DFT results

Q: What does PBEsol give for the Al2Ga2SiO8 (0 0 1) surface (C2/m) (22.3 Å thick film)?
A: The E_vac − E_VBM is 6.68 eV.

Q: What does PBEsol give for N substituting for O (1-fold site) in CdSeO3 (Pnma) (8.33% N)?
A: The net spin magnetic moment per cell is 1 μ_B and the largest on-site spin moment is 0.445 μ_B.

Q: What does PBE0 give for AlGa2In2P2As3 (Cm) (remark: doubtful: it includes the strain energy of another functional's geometry)?
A: The E_mix (ref. In4AlP2As3 and Ga4AlP2As3, both Cm) is 12.16 meV per atom.

Task: estimate the MACE-MPA-0 (machine-learned potential) result for a neutral Se vacancy in WMoSe2Te2 (P-6m2) (under -0.75% of biaxial strain in the (0001) plane (on the ordered crystal's own axes), 24-atom cell, from the pure elements) (remark: doubtful: it includes the strain energy of another functional's geometry).
Answer: formation energy E_f 2.63 eV

Task: estimate the PBEsol result for B substituting for C (site 6 of 6) in SnSi5C6 (P3m1) (1 in 24) (remark: doubtful).
Answer: net spin magnetic moment per cell 0.248 μ_B and largest on-site spin moment 0.032 μ_B

Q: What does PBEsol give for a sheet of InBiSb2Te6 (remark: doubtful)?
A: The E_vac − E_VBM is 5.17 eV.

Task: estimate the PET-OMat-S (machine-learned potential) result for the InAuTe2 (11-20) surface (R3m) (6.8 Å thick film).
Answer: surface energy γ 0.18 J m-2

Task: estimate the revPBE result for ordered Sn0.5Ge2.5N4 (Pm) (remark: doubtful: it includes the strain energy of another functional's geometry).
Answer: ΔHf 0.25 eV/atom

Task: estimate the PBEsol result for Si on the P site (next to 4 Al) in ordered Ga0.2Al0.8P (I-4) (substitution level 1/15).
Answer: lattice parameter a 8.685 Å, unit-cell parameter c 5.457 Å, average bond length at the dopant site (4 nearest neighbors) 2.418 Å and relative change in volume per atom 0.881 %

Task: estimate the B3LYP result for BiSn2Sb3Te8 (Pm) (remark: doubtful: the step to a band edge, which was taken from another method's bands, may not hold here).
Answer: computed band gap 0.48 eV

Q: What does PBE give for PdNi (Pmmn)?
A: The lattice parameter a is 2.700 Å, the lattice constant b is 3.641 Å, the unit-cell parameter c is 5.406 Å, the density is 10.32 g cm⁻³, the average nearest-neighbor distance is 2.549 Å and the minimum interatomic distance is 2.549 Å.

Task: estimate the r2SCAN result for S substituting for N (next to 1 Ge and 3 Si) in GeSi2N4 (Imma) (1 in 16) (remark: doubtful).
Answer: energy of substitution 4.29 eV

Task: estimate the r2SCAN result for the ordered CaSn0.5Ge0.5 (0 1 0) surface (Amm2) (4.6 Å thick film).
Answer: computed min. direct gap 0.251 eV

Q: What does PBE give for Ti5VC6 (C2/m) (remark: doubtful: it includes the strain energy of another functional's geometry)?
A: The ΔHf is -0.87 eV/atom.

Task: estimate the PBEsol result for a neutral Se monovacancy in ordered CdS0.5Se0.5 (P-4m2) (+1.5% biaxial strain in the (001) plane, 32-atom supercell).
Answer: average displacement of first-nearest-neighbor atoms away from the defect site -0.355 Å and largest displacement magnitude among host-lattice atoms 0.646 Å

Task: estimate the vdW-DF-C09 result for the Zn2CuNi (1 1 0) surface (Pmmm) (8.4 Å thick film).
Answer: work function φ 4.47 eV